As measured, BaTiO3 (P63/mmc) has a density of 5.806 g/cm³ (hexagonal).
Task: estimate the r²SCAN result for hexagonal BaTiO3 (space group P63/mmc).
Answer: mass per unit volume 5.86 g/cm3, energy relative to competing phases 8 meV atom⁻¹ and energy of cohesion 6.45 eV/atom

Q: What does r²SCAN+rVV10 give for Ag3CuPt4 (space group P2/m)?
A: The mass per unit volume is 15.93 g/cm3, the energy relative to competing phases is 17 meV atom⁻¹, the energy of cohesion is 4.85 eV/atom and the density of states at the Fermi level is 0.37 per eV per atom.

Experimentally, NbNaO3 (orthorhombic, Pbcm) has a density of 4.55 g/cm³.
Task: estimate the r²SCAN result for NbNaO3 (space group Pcca).
Answer: mass per unit volume 3.96 g/cm3 and energy of cohesion 5.87 eV/atom

Q: What does r²SCAN give for Na3Pt4Ga7 (space group Immm)?
A: The mass per unit volume is 8.76 g/cm3, the energy relative to competing phases is 35 meV atom⁻¹, the energy of cohesion is 3.80 eV/atom and the density of states at the Fermi level is 0.29 per eV per atom.

Task: estimate the r²SCAN result for ZnAl2GeN4 (space group I-4).
Answer: mass per unit volume 4.75 g/cm3, energy relative to competing phases 22 meV atom⁻¹ and energy of cohesion 4.92 eV/atom

Q: What does r²SCAN give for PtNi6Si (space group Fm-3m)?
A: The mass per unit volume is 10.63 g/cm3, the energy relative to competing phases is 50 meV atom⁻¹, the energy of cohesion is 4.98 eV/atom and the density of states at the Fermi level is 0.65 per eV per atom.

Q: What does r²SCAN give for SnRhCl5 (space group P21)?
A: The mass per unit volume is 3.17 g/cm3, the energy relative to competing phases is -3 meV atom⁻¹ and the energy of cohesion is 3.17 eV/atom.

Task: estimate the PBEsol result for HgAuTaTi2C2 (space group P2/m).
Answer: mass per unit volume 11.98 g/cm3, energy relative to competing phases -14 meV atom⁻¹ and density of states at the Fermi level 0.45 per eV per atom

Task: estimate the r²SCAN result for InGaAl2P4 (space group Pmn21).
Answer: mass per unit volume 3.48 g/cm3, energy relative to competing phases 12 meV atom⁻¹ and energy of cohesion 3.84 eV/atom

Task: estimate the r²SCAN+rVV10 result for Bi5Ni4Sc4Y2K3Se2 (space group R3m).
Answer: mass per unit volume 5.75 g/cm3, energy of cohesion 4.23 eV/atom and density of states at the Fermi level 0.18 per eV per atom

Task: estimate the r²SCAN+rVV10 result for Rb4Gd2MgHfO8 (space group Cmcm).
Answer: mass per unit volume 6.42 g/cm3, energy relative to competing phases 73 meV atom⁻¹ and energy of cohesion 5.50 eV/atom

Q: What does r²SCAN give for ZnLuTlS3 (space group Cmcm)?
A: The mass per unit volume is 6.25 g/cm3, the energy relative to competing phases is 45 meV atom⁻¹ and the energy of cohesion is 4.20 eV/atom.

Experimentally, HgAg4Ge2S7 (Cc) has a density of 5.321 g/cm³ (monoclinic, X-ray density).
Task: estimate the r²SCAN+rVV10 result for HgAg4Ge2S7 (space group Cc).
Answer: mass per unit volume 5.36 g/cm3, energy relative to competing phases 4 meV atom⁻¹ and energy of cohesion 3.36 eV/atom

Q: What does r²SCAN give for Fe2Zr2GeSi (space group Pmn21)?
A: The mass per unit volume is 6.92 g/cm3, the energy relative to competing phases is 1 meV atom⁻¹, the energy of cohesion is 5.54 eV/atom and the density of states at the Fermi level is 0.28 per eV per atom.

Task: estimate the r²SCAN result for ReMo6 (space group C2/m).
Answer: mass per unit volume 11.64 g/cm3, energy relative to competing phases 32 meV atom⁻¹, energy of cohesion 5.88 eV/atom and density of states at the Fermi level 0.60 per eV per atom

Task: estimate the r²SCAN+rVV10 result for Cr2Li2O7 (space group C2/m).
Answer: mass per unit volume 2.49 g/cm3, energy relative to competing phases 60 meV atom⁻¹ and energy of cohesion 4.73 eV/atom

Q: What does r²SCAN give for TaNaO2 (space group P63/mmc)?
A: The mass per unit volume is 9.05 g/cm3, the energy relative to competing phases is 17 meV atom⁻¹ and the energy of cohesion is 6.12 eV/atom.

Task: estimate the r²SCAN result for LuOI (space group P4/nmm).
Answer: mass per unit volume 7.46 g/cm3, energy relative to competing phases 8 meV atom⁻¹ and energy of cohesion 5.72 eV/atom

Measurements on Sc5Si3 (P63/mcm) find a density of 3.3 g/cm³ (Mn5Si3 type).
Task: estimate the r²SCAN result for Sc5Si3 (space group P63/mcm).
Answer: mass per unit volume 3.26 g/cm3, energy relative to competing phases -90 meV atom⁻¹, energy of cohesion 5.08 eV/atom and density of states at the Fermi level 0.60 per eV per atom

Q: What does r²SCAN+rVV10 give for HfSc2Ge7Te12 (space group C2/m)?
A: The mass per unit volume is 6.10 g/cm3, the energy relative to competing phases is 58 meV atom⁻¹ and the energy of cohesion is 3.79 eV/atom.

When ZnCuKTe2 (tetragonal, I4/mmm) is measured, the density is 5.172 g/cm³ (calculated from X-ray cell).
Q: What does r²SCAN give for ZnCuKTe2 (space group I-4m2)?
A: The mass per unit volume is 5.15 g/cm3, the energy relative to competing phases is 36 meV atom⁻¹ and the energy of cohesion is 2.78 eV/atom.

Q: What does r²SCAN give for Mg20Zr9WO40 (space group C2/m)?
A: The mass per unit volume is 3.95 g/cm3 and the energy of cohesion is 6.08 eV/atom.

Q: What does r²SCAN give for CuPt14Ge (space group P2/m)?
A: The mass per unit volume is 19.77 g/cm3, the energy relative to competing phases is 39 meV atom⁻¹, the energy of cohesion is 5.54 eV/atom and the density of states at the Fermi level is 1.33 per eV per atom.

In the lab, AlN (2H, P63mc) shows a density of 3.26 g/cm³. In the lab, AlN (wurtzite, P63mc) shows a cohesive energy of 5.835 eV per atom.
Task: estimate the r²SCAN result for 6H-AlN (space group P63mc).
Answer: mass per unit volume 3.26 g/cm3, energy relative to competing phases 17 meV atom⁻¹ and energy of cohesion 5.80 eV/atom